[r2SCAN meta-GGA] La₃YAl₄ (space group P4/mmm): number of electrons in occupied 5d states per La atom = 2.3, occupied La 5d band center relative to the Fermi level = -1.91 eV, number of electrons in occupied 4f states per La atom = 0.2, occupied La 4f band center relative to the Fermi level = -1.05 eV, number of electrons in occupied 4d states per Y atom = 2.2, occupied Y 4d band center relative to the Fermi level = -2.08 eV
[r2SCAN+rVV10] K₃SbS₃ (space group P2₁3): number of electrons in occupied 3p states per K atom = 6.0, occupied K 3p band center relative to the valence band maximum = -12.94 eV, number of electrons in occupied 5s states per Sb atom = 1.7, occupied Sb 5s band center relative to the valence band maximum = -8.14 eV, number of electrons in occupied 5p states per Sb atom = 2.7, number of electrons in occupied 3p states per S atom = 5.0
[r2SCAN meta-GGA] GdMgIn (space group P-62m): number of electrons in occupied 5d states per Gd atom = 2.2, occupied Gd 5d band center relative to the Fermi level = -1.81 eV, number of electrons in occupied 4f states per Gd atom = 7.0, occupied Gd 4f band center relative to the Fermi level = -5.94 eV, number of electrons in occupied 5s states per In atom = 1.3, occupied In 5s band center relative to the Fermi level = -5.89 eV
[r2SCAN meta-GGA] RaPbTeO₆ (space group P312): number of electrons in occupied 5p states per Te atom = 1.2, occupied Te 5p band center relative to the valence band maximum = -4.57 eV, number of electrons in occupied 2p states per O atom = 5.0, occupied O 2p band center relative to the valence band maximum = -1.84 eV
[r2SCAN+rVV10] Cs₆PdSb₂ (space group R3̄m): number of electrons in occupied 5p states per Cs atom = 5.9, occupied Cs 5p band center relative to the Fermi level = -10.63 eV, number of electrons in occupied 4d states per Pd atom = 9.6, occupied Pd 4d band center relative to the Fermi level = -1.71 eV, number of electrons in occupied 5s states per Sb atom = 1.7, occupied Sb 5s band center relative to the Fermi level = -8.06 eV
[r2SCAN+rVV10] LiAgCeCl6 (space group P-31c): number of electrons in occupied 4d states per Ag atom = 9.9, occupied Ag 4d band center relative to the valence band maximum = -1.59 eV, number of electrons in occupied 5d states per Ce atom = 2.0, number of electrons in occupied 4f states per Ce atom = 1.0, occupied Ce 4f band center relative to the valence band maximum = -1.42 eV, number of electrons in occupied 3p states per Cl atom = 5.4
[r2SCAN meta-GGA] Sr₂PdP₃ (space group P2₁/c): number of electrons in occupied 4d states per Pd atom = 9.4, occupied Pd 4d band center relative to the Fermi level = -3.34 eV, number of electrons in occupied 3p states per P atom = 4.0, occupied P 3p band center relative to the Fermi level = -3.39 eV
[r2SCAN+rVV10] Bi₄GeS₇ (space group Cm): number of electrons in occupied 3p states per S atom = 4.6, occupied S 3p band center relative to the valence band maximum = -2.76 eV
[r2SCAN+rVV10] La₂YZrAs₄ (space group P2/m): number of electrons in occupied 4s states per As atom = 1.5, occupied As 4s band center relative to the Fermi level = -10.73 eV, number of electrons in occupied 4p states per As atom = 3.8, occupied As 4p band center relative to the Fermi level = -2.76 eV
[r2SCAN meta-GGA] CaLa₂Co₄Ga₂ (space group C2/m): number of electrons in occupied 4s states per Ga atom = 1.3, occupied Ga 4s band center relative to the Fermi level = -6.84 eV, number of electrons in occupied 4p states per Ga atom = 2.7, occupied Ga 4p band center relative to the Fermi level = -2.51 eV
[r2SCAN meta-GGA] Hf₅AlPb₂ (space group I4/mcm): number of electrons in occupied 6p states per Pb atom = 3.0, occupied Pb 6p band center relative to the Fermi level = -2.91 eV
[r2SCAN meta-GGA] Ba3BiRu2O9 (space group C2/c): number of electrons in occupied 5p states per Ba atom = 5.9, occupied Ba 5p band center relative to the valence band maximum = -12.15 eV, number of electrons in occupied 6s states per Bi atom = 1.7, occupied Bi 6s band center relative to the valence band maximum = -8.49 eV, number of electrons in occupied 6p states per Bi atom = 1.2, occupied Bi 6p band center relative to the valence band maximum = -5.33 eV
[r2SCAN meta-GGA] LaYAl (space group P6̄m2): number of electrons in occupied 3p states per Al atom = 2.4, occupied Al 3p band center relative to the Fermi level = -1.26 eV
[r2SCAN+rVV10] Rb₂Ba₆Sb₅HO (space group I4/mcm): number of electrons in occupied 5p states per Sb atom = 4.5, occupied Sb 5p band center relative to the valence band maximum = -1.29 eV, number of electrons in occupied 2p states per O atom = 5.3, occupied O 2p band center relative to the valence band maximum = -2.91 eV, number of electrons in occupied 1s states per H atom = 1.6, occupied H 1s band center relative to the valence band maximum = -2.67 eV
[r2SCAN meta-GGA] InRu2O6 (space group P-3m1): number of electrons in occupied 5s states per In atom = 0.5, occupied In 5s band center relative to the Fermi level = -6.47 eV, number of electrons in occupied 5p states per In atom = 0.6, occupied In 5p band center relative to the Fermi level = -5.46 eV, number of electrons in occupied 4d states per Ru atom = 5.8, occupied Ru 4d band center relative to the Fermi level = -4.48 eV
[r2SCAN meta-GGA] Hf₂Se₃ (space group C2/c): number of electrons in occupied 5d states per Hf atom = 3.0, number of electrons in occupied 4p states per Se atom = 4.5, occupied Se 4p band center relative to the Fermi level = -4.60 eV
[r2SCAN+rVV10] Cs₄AtBr₃ (space group Cmmm): number of electrons in occupied 5p states per Cs atom = 6.0, occupied Cs 5p band center relative to the valence band maximum = -6.99 eV, number of electrons in occupied 6p states per At atom = 5.7, occupied At 6p band center relative to the valence band maximum = -0.25 eV, number of electrons in occupied 4p states per Br atom = 5.8, occupied Br 4p band center relative to the valence band maximum = -0.95 eV
[r2SCAN meta-GGA] Pd₈GeSb₂ (space group C2/m): number of electrons in occupied 4d states per Pd atom = 9.4, occupied Pd 4d band center relative to the Fermi level = -3.01 eV, number of electrons in occupied 4s states per Ge atom = 1.4, occupied Ge 4s band center relative to the Fermi level = -9.56 eV, number of electrons in occupied 4p states per Ge atom = 2.7, occupied Ge 4p band center relative to the Fermi level = -4.14 eV
[r2SCAN meta-GGA] TiVMoRh (space group P4mm): number of electrons in occupied 3d states per Ti atom = 2.8, occupied Ti 3d band center relative to the Fermi level = -2.22 eV, number of electrons in occupied 3d states per V atom = 3.8, occupied V 3d band center relative to the Fermi level = -2.11 eV, number of electrons in occupied 4d states per Mo atom = 5.4, occupied Mo 4d band center relative to the Fermi level = -2.25 eV
[r2SCAN+rVV10] AlV₂Te₄ (space group Fd3̄m): number of electrons in occupied 3p states per Al atom = 1.8, number of electrons in occupied 3d states per V atom = 3.8, occupied V 3d band center relative to the Fermi level = -1.07 eV, number of electrons in occupied 5s states per Te atom = 1.7, occupied Te 5s band center relative to the Fermi level = -11.28 eV, number of electrons in occupied 5p states per Te atom = 4.5
[r2SCAN+rVV10] GaTeI (space group P21/c): number of electrons in occupied 4s states per Ga atom = 1.1, occupied Ga 4s band center relative to the valence band maximum = -6.50 eV, number of electrons in occupied 4p states per Ga atom = 1.8, number of electrons in occupied 5s states per Te atom = 1.7, occupied Te 5s band center relative to the valence band maximum = -10.48 eV, number of electrons in occupied 5p states per Te atom = 4.1
[r2SCAN meta-GGA] ScMnPdPt (space group F4̄3m): number of electrons in occupied 3d states per Sc atom = 1.8, occupied Sc 3d band center relative to the Fermi level = -3.03 eV, number of electrons in occupied 3d states per Mn atom = 5.4, occupied Mn 3d band center relative to the Fermi level = -3.47 eV, number of electrons in occupied 4d states per Pd atom = 9.4, occupied Pd 4d band center relative to the Fermi level = -3.52 eV
[r2SCAN meta-GGA] HfTi₂B₆ (space group P6/mmm): number of electrons in occupied 5d states per Hf atom = 3.1, occupied Hf 5d band center relative to the Fermi level = -4.46 eV, number of electrons in occupied 3d states per Ti atom = 2.8, occupied Ti 3d band center relative to the Fermi level = -3.19 eV, number of electrons in occupied 2p states per B atom = 2.6, occupied B 2p band center relative to the Fermi level = -5.29 eV
[r2SCAN+rVV10] C6H4Ag2N4 (space group P21/c): number of electrons in occupied 1s states per H atom = 0.7, occupied H 1s band center relative to the valence band maximum = -7.17 eV
[r2SCAN meta-GGA] Sc₂Rh₂Zn (space group C2/c): number of electrons in occupied 3d states per Sc atom = 1.8, occupied Sc 3d band center relative to the Fermi level = -2.28 eV, number of electrons in occupied 4d states per Rh atom = 8.5, occupied Rh 4d band center relative to the Fermi level = -2.60 eV, number of electrons in occupied 3d states per Zn atom = 9.9, occupied Zn 3d band center relative to the Fermi level = -7.28 eV
[r2SCAN+rVV10] SbKr₃F₁₁ (space group P1̄): number of electrons in occupied 2p states per F atom = 5.5, occupied F 2p band center relative to the valence band maximum = -1.96 eV
[r2SCAN meta-GGA] Hf₃Ir₃GaGe₂ (space group P6̄2m): number of electrons in occupied 5d states per Hf atom = 3.0, occupied Hf 5d band center relative to the Fermi level = -3.19 eV, number of electrons in occupied 5d states per Ir atom = 8.0, occupied Ir 5d band center relative to the Fermi level = -3.52 eV, number of electrons in occupied 4s states per Ga atom = 1.1, occupied Ga 4s band center relative to the Fermi level = -8.02 eV
[r2SCAN meta-GGA] MgIrCuSn (space group F-43m): number of electrons in occupied 5p states per Sn atom = 3.3, occupied Sn 5p band center relative to the Fermi level = -4.37 eV
[r2SCAN meta-GGA] V₆GaSi (space group Amm2): number of electrons in occupied 3d states per V atom = 4.0, occupied V 3d band center relative to the Fermi level = -1.71 eV, number of electrons in occupied 4s states per Ga atom = 1.2, occupied Ga 4s band center relative to the Fermi level = -7.44 eV, number of electrons in occupied 4p states per Ga atom = 2.7, occupied Ga 4p band center relative to the Fermi level = -3.05 eV
[r2SCAN meta-GGA] NaTi₅Se₈ (space group C2/m): number of electrons in occupied 3d states per Ti atom = 2.8, occupied Ti 3d band center relative to the Fermi level = -2.65 eV, number of electrons in occupied 4p states per Se atom = 4.6, occupied Se 4p band center relative to the Fermi level = -3.76 eV
[r2SCAN+rVV10] K₄LaCe₃S₈ (space group R3̄m): number of electrons in occupied 3p states per K atom = 6.0, occupied K 3p band center relative to the valence band maximum = -14.43 eV, number of electrons in occupied 5d states per La atom = 1.7, number of electrons in occupied 4f states per La atom = 0.2, occupied La 4f band center relative to the valence band maximum = -2.54 eV, number of electrons in occupied 5d states per Ce atom = 1.7
[r2SCAN+rVV10] C₂₀H₁₈N₂O₈ (space group P1̄): number of electrons in occupied 2p states per C atom = 2.6, occupied C 2p band center relative to the valence band maximum = -4.83 eV, number of electrons in occupied 1s states per H atom = 0.6, occupied H 1s band center relative to the valence band maximum = -5.94 eV, number of electrons in occupied 2p states per O atom = 4.7, occupied O 2p band center relative to the valence band maximum = -2.79 eV